Calculated properties

## Mo₃Ta₃CN₅ [No. 3]
OFR2 results
remark: doubtful: it includes the strain energy of another functional's geometry
ΔH_mix relative to TaMoN₂ (Pmm2) and TaMoC₂ (Pmm2): -61.1 meV per atom

## Mo₃Ta₃C₄N₂ [No. 3]
DFT-LDA results
remark: doubtful: it includes the strain energy of another functional's geometry
ΔH_mix relative to TaMoN₂ (Pmm2) and TaMoC₂ (Pmm2): -110.9 meV per atom